## BeGa$_4$P$_4$Se in Pmn2$_1$, no. 31
a search for surface states (r2SCAN) results
calculated combined extension of occupied and unoccupied surface states into the gap: 0.04 eV
calculated extent of occupied surface states into the band gap: 0.00 eV
calculated energy depth to which empty surface states extend into the bandgap: 0.04 eV

## La$_7$Pd$_3$ in P6$_3$mc, no. 186
BEEF-vdW results
D$_{calc}$: 6.83 g/cm^3
density of states at the Fermi level: 1.32 per eV per atom

## Cu2SnP in R-3m
r²SCAN results
ΔH$_f$: 0.09 eV per atom

## Os2Ga5Si in Pnnm, (001) surface
r²SCAN results
γ$_{surf}$: 1.22 J m⁻²

## SrLuMgGa$_2$S$_6$F in P312, no. 149
r2SCAN+rVV10 results
ΔH$_f$: -1.77 eV per atom

## double perovskite Ca$_2$AlTaO$_6$(010) surface
r²SCAN results
γ$_{surf}$: 1.56 J m⁻²

## MgBeSn2P4 in I-4, (101) surface
r²SCAN results
remark: may be polar
γ$_{surf}$: 1.03 J m⁻²

## K$_2$PbSnI$_2$Cl$_4$(11$\bar{1}$) surface in P2$_1$/c, no. 14
r2SCAN+rVV10 results
remark: perhaps lowered by a distortion
γ$_{surf}$: 0.24 J m⁻²

## BiAlO$_3$ in Pcca, no. 54
r²SCAN results
remark: no self-trapped carrier was found
self-trapping energy E$_{ST}$ for electrons: 0.00 eV

## NaLi$_5$MgTe$_4$ in Cmcm, no. 63
r2SCAN+rVV10 results
D$_{calc}$: 3.38 g/cm^3
decomposition energy (negative if stable): 43 meV atom⁻¹
cohesive energy E$_c$: 3.02 eV per atom

## LuZn3AuO5 in R3m
r²SCAN results
calculated band gap: 1.13 eV

## CaSmPt2 in Amm2
r²SCAN results
ΔH$_f$: -1.15 eV per atom